First-principles data

compound & symmetry & functional & density of electronic states g(E) within roughly 0.4 eV on either side of the Fermi level [states/eV per atom] \\
\hline
MgLaSn6 & P4/mmm & vdW-DF2 & 0.460 \\